First-principles data

We ran the study of a defect (r²SCAN, against HSE06's band edges) on P on the Ge site (P_Ge) in rhombohedral Ba4Zn4Ge19 (R3c) and found that its E_form (mid-gap Fermi level, growth conditions favoring the defect) is 0.22 eV.
When interstitial Cu in Ge2SiO6 (P42/mnm) is calculated with the study of a defect (r²SCAN, against HSE06's band edges), the E_form (mid-gap Fermi level, growth conditions favoring the defect) is 4.85 eV and the formation energy of interstitial Cu at mid-gap, referenced to elemental Cu is 4.85 eV.
When H at an interstitial site (H_i) in beta-CuI (P-3m1) is calculated with the study of a defect (r²SCAN+rVV10, against HSE06's band edges), the E_form (mid-gap Fermi level, growth conditions favoring the defect) is 1.69 eV.
We ran the study of a defect (r²SCAN+rVV10, against HSE06's band edges) on interstitial H in In4Sb3As (P-43m) and found that its E_form (mid-gap Fermi level, growth conditions favoring the defect) is 1.41 eV.
When H at an interstitial site (H_i) in monoclinic ZnBe2Se3 (Cc) is calculated with the study of a defect (r²SCAN, against HSE06's band edges), the E_form (mid-gap Fermi level, growth conditions favoring the defect) is 2.37 eV.
When K on the Ba site (K_Ba) in rhombohedral Ba4ZrS6 (R-3c) is calculated with the study of a defect (r²SCAN, against HSE06's band edges, with one trapped carrier's self-interaction removed), the E_form (mid-gap Fermi level, growth conditions favoring the defect) is -0.36 eV.
We ran the study of a defect (r²SCAN, against HSE06's band edges) on H at an interstitial site (H_i) in rhombohedral TlYTeSe (R3m) and found that its E_form (mid-gap Fermi level, growth conditions favoring the defect) is 1.17 eV.
We ran the study of a defect (r²SCAN+rVV10, against HSE06's band edges, with one trapped carrier's self-interaction removed) on Li on the Mg site (Li_Mg) in tetragonal MgCdSiS4 (I-4) and found that its E_form (mid-gap Fermi level, growth conditions favoring the defect) is -0.06 eV.
We ran the study of a defect (r²SCAN, against HSE06's band edges) on H at an interstitial site (H_i) in tetragonal LaZnPO (P4/nmm) and found that its E_form (mid-gap Fermi level, growth conditions favoring the defect) is 1.36 eV and its ΔE_form(H_i, q = +1) at the VBM is 0.65 eV.
When Na on Sr's site in Sr2PtHfO6 (P21/c) is calculated with the study of a defect (r²SCAN, against HSE06's band edges, with one trapped carrier's self-interaction removed), the E_form (mid-gap Fermi level, growth conditions favoring the defect) is 0.42 eV.
We ran the study of a defect (r²SCAN+rVV10, against HSE06's band edges) on Cl on the Se site (Cl_Se) in cubic Y3AsSe3 (Pm-3m) and found that its E_form (mid-gap Fermi level, growth conditions favoring the defect) is -0.41 eV.
We ran the study of a defect (r²SCAN, against HSE06's band edges) on Li on the Mg site (Li_Mg) in chalcopyrite MgSiAs2 and found that its E_form (mid-gap Fermi level, growth conditions favoring the defect) is 0.34 eV.